Computed values

* gaseous PtCl: PBE0-D3(BJ) (remark: spin-orbit coupling is treated only roughly) total dipole moment 2.84 D, HOMO eigenvalue -7.27 eV, calculated E_LUMO − E_HOMO 2.87 eV, E_ZPVE 2.4 kJ mol⁻¹, entropy at 298 K and standard pressure 257 J/(mol K), harmonic wavenumber of the strongest infrared band 398 cm⁻¹
* gas-phase Ir(CO)⁺ production via e⁻ + Ir(CO)(PF3) → Ir(CO)⁺ + PF3 + 2e⁻: PBE0-D3(BJ)//ωB97X-D3(BJ) (remark: not checked against measurements) reaction threshold energy from thermochemistry at 0 K 10.48 eV
* gas-phase dissociative electron attachment e⁻ + tBuSH → CH3C(CH2)(CH3)SH + H⁻, parent molecule: tert-butanethiol: ωB97M-V//ωB97X-D3(BJ) (remark: not checked against measurements) reaction threshold energy from thermochemistry at 0 K 3.51 eV
* H3O⁺-assisted cleavage of the In–O bond by HF in water for the InF2(H2O)-OIn(OH)2(H2O) cluster model of In2O3, via initial addition of the incoming ligand to the metal, 1 M etchant as a preformed complex, 3 added explicit waters: ωB97M-V/C-PCM//B3LYP-D4 (remark: this method missed its lab check; the change with temperature is unreliable; rough, as its top isn't a saddle; the metal has fewer neighbors than in many solids, so may react far more easily than its film; the metal may hold too few waters; ωB97M-V's barriers on metals are below measured ones; forms with a further bridge, which can be much lower, were left out) lg(k/s⁻¹) per bond from Eyring theory at 80 °C and c(preassociated etchant) = 1 mol/L -2.0
* isolated N⁰–Ti⁰ atom pair, lowest state found, impact parameter b = 0, vs. E_cm: scalar-relativistic LDA (remark: not checked against measurements) classical turning point at 1000 eV 0.3435 Å, classical turning point at 3000 eV 0.2114 Å
* Si(100)-(2×1)-H phase with all dimers doubly occupied as H–Si–Si–H, band of the symmetric Si-O stretch of O bonded to C and Si (mixed with the Si-C stretch of CH2 bonded to C and Si; one mode per cell) at the reacting site after the step Si-H* + Si(nPr)(OMe)3 → Si-Si(nPr)(OMe)2* + MeOH, simulation cell of 1.2 nm²: r²SCAN+rVV10 (remark: the product may have lower forms) harmonic frequency 764 cm⁻¹
* Ti on Si's site in a stack of amorphous SiO2 between Mo(110) electrodes with 1.8 more O per nm², distance 2.5 Å to the electrode's outermost atomic plane, interface 1, bonds to 4 O, 8.9×10¹³ cm⁻²: DFT-PBEsol (remark: one site in one model; includes another atom's leaving its site; includes a wider rearrangement of the stack; not checked against measurements) formation energy at the electrode's Fermi level (against hcp Ti and Si) -1.81 eV
* gas-phase dissociative ionization e⁻ + Si(tBu)Cl2 → Si(tBu)Cl⁺ + Cl + 2 e⁻: r²SCAN-D4//ωB97X-D3(BJ) (remark: not checked against measurements) reaction threshold energy from thermochemistry at 0 K 11.47 eV
* alpha-GeTe, germanium-site strontium (Sr_Ge): DD-RSH-CAM nearest-neighbour distance d_NN of Sr (neighbour: Te), charge 0 3.17 Å, Sr off-site displacement, q = 0 0.25 Å
* Ru(0001) fully covered with fcc-site H, surface Ru atom (bonded to 2 H and 9 Ru, and to O of the adsorbate; level with the adsorbate-free surface's top heavy atom; one of 3 alike) beside reacted HCHO (turned into CH3O (with H from the slab, on Ru)), coverage 0.99 × 10¹⁴ cm⁻²: r²SCAN+rVV10 (remark: other products may be lower) bond distance R(Ru–H) 1.88 Å, d_min(Ru–Ru) 2.63 Å, largest bond length d(Ru–Ru) 2.74 Å, distance from surface Ru to the bonded O atom of the adsorbate 2.13 Å
* chlorinated m-HfO2(-111) with 2.3 terminal and 6.9 bridging Cl per nm², etch step *HfCl3 + HCl(g) → *HfCl3-Cl + H (on 1 O) (HCl splitting its H-Cl bond), cell area 1.31 nm²: r²SCAN+rVV10 (remark: not checked against measurements; includes the strain of a crowded layer) reactant adsorption energy before reaction (negative means binding) -0.28 eV, reaction energy relative to the separated reactants 0.92 eV
* reaction Al(CH3)2(Cp)* → Al(CH3)2* + (Cp)* on Al/Sc-terminated Al3Sc(111): rev-vdW-DF2 (remark: this method puts whole depositions too far uphill) reaction energy for separately adsorbed reactants and products -1.03 eV
* wurtzite AlN with Sb on 33.3% of the cation sites, stress-free, one quasi-random Al32Sb16N48 cell: DFT-PBEsol (remark: the gap is narrow, which makes responses unsure; linear only in small fields) static k value perpendicular to the c-axis at fixed strain 34.00, ε_33^S (static) 33.10
* gaseous NbO(OH)2, name: dihydroxooxoniobium: ωB97M-V without VV10//ωB97X-D3(BJ) (remark: not checked against measurements) mean static electronic polarizability ⟨α⟩ 7.99 Å^3
* Al(N(CH3)2)(CH3) adsorbed on Mo(110): rev-vdW-DF2 (remark: this method missed its lab check) formation energy relative to Al(s), CH4(g), NH3(g) and H2(g) 0.13 eV
* InGaZnO4 (space group P2/m), Mn on Ga's site, with its cations ordered, in its lowest form at each charge: DD-r²SCAN (remark: the supercell may bias an open shell's anisotropy; not checked against measurements) ∂E^f/∂ε_biax, (001) plane, tensile ε > 0, q = -1, E_F = VBM -125 meV/%, first derivative of the defect formation energy with respect to tensile strain, [100] uniaxial stress, q = -1, Fermi level pinned at the top of the valence band -14 meV/%
* SiH3Cl adsorbed on OH-terminated amorphous Al2O3 (7.2 OH nm⁻²), molecular adsorbate, areal density 0.90 nm⁻²: rev-vdW-DF2//r²SCAN+rVV10 (remark: not checked against measurements; one small patch, and a learned potential made the glass; the surface is metastable, as it has a lower form; a bond of the surface opens) binding energy to the surface (negative if bound) -0.91 eV
* parallel-plate capacitor of wurtzite-type Al0.67Sc0.33N(0001) with both Mo(110) plates grounded, 8 cation planes thick, ordered alloy with zigzag chains of the rarer cation, bcc Mo strained to fit the film, abrupt single-domain model, with 2/3 N added for each outermost cation at its top interface, polarized away from the top interface: LDA on r²SCAN+rVV10 geometries (remark: not checked against measurements; an electrode reconstructed) n-type Schottky barrier shift at the top interface with respect to the stoichiometric case 0.64 eV
* SiCl3N(CH3)2 adsorbed on Ru/Si-terminated CsCl-type RuSi(110): detailed balance with unit sticking on optB88-vdW//rev-vdW-DF2 (remark: the same calculation in rev-vdW-DF2 missed its lab check on binding energies) log10 of the desorption rate constant in s⁻¹ at 200 °C 9.3, log10 of the desorption rate constant in s⁻¹ at 300 °C 10.6, log10 of the desorption rate constant in s⁻¹ at 400 °C 11.5
* Si(001)-2×1 with H background coverage around the reaction site and one As surface atom at the nearest like site not bonded to that site, reaction Cl* + H* → HCl(g) (recombinative desorption) at the two atoms of one dimer (Si-Cl and Si-H), H-free As, 2.36 nm² cell: r²SCAN+rVV10 (remark: this method missed its lab check on barriers; the saddle may be that of another motion) forward activation energy 2.81 eV, E_a,rev (from adsorbed products) 0.07 eV, ΔE‡_overall, largest rise from any state to a subsequent one, desorption step included 3.05 eV
* single Al adatom on θ-TaN(0001), with a full layer of NH in the places of the next N: transition-state theory on rev-vdW-DF2 (remark: the same calculation in r2SCAN+rVV10 missed its lab check on barriers; an idealized termination; the prefactor is assumed, and may be tenfold off) hopping rate per path in the easiest direction at 25 °C 2.5 s⁻¹, hopping rate per path in the easiest direction at 100 °C 980 s⁻¹, hopping rate per path in the easiest direction at 250 °C 950000 s⁻¹, hopping rate per path in the easiest direction at 400 °C 4.6e+07 s⁻¹
* β-Si3N4(0001) surface with 6.0 F atoms and 6.0 NH groups per nm², etch step (*N)2SiF2 + HF(g) → (*N)SiF3 + *NH (HF breaking the Si-N back bond; once the site has reacted with 1 HF; the site also has a dative bond to *NH2), in-plane cell area of 1.50 nm²: r²SCAN+rVV10 (remark: not checked against measurements; other bonds change too) product energy relative to the separated reactants -1.72 eV, energy of reaction from isolated reactants to product at the most favorable site sampled -1.72 eV
* amorphous multicomponent oxide with In, Ga and Zn cations in a mole ratio of 1:3:2, In atom (bonded to 5 O; 3.95 Å from the defect) at interstitial H (charge +1; as a hydroxyl; nearest metals Zn at 2.4 Å, Zn at 2.5 Å, Ga at 2.6 Å, Zn at 2.7 Å and In at 2.7 Å): DFT-r2SCAN (remark: not checked against measurements; a learned potential made the glass; without the cell's charged background, about 0.2 eV higher per unit of positive charge; with the core hole its sign may differ) initial-state ΔBE(In 1s) vs. the In mean in the defect-free film -0.42 eV, change in the atom's initial-state In 1s binding energy on introducing the defect 0.15 eV
* Si(111) with an overlayer of SiO2, O atom (bonded to 2 Si at 1.60 to 1.72 Å with an angle of 129°; 2.3 Å from the defect's centre; 1.0 Å into the amorphous SiO2 from the interface) at interstitial H (charge -1; 0.5 Å into the amorphous SiO2 from the interface) in a stack: HSE06 ΔSCF (remark: atoms' shifts narrowly missed their lab check; one small model of the interface) ΔE_B(O 1s) referenced to the average line position inside the a-SiO2 layer without the defect -2.12 eV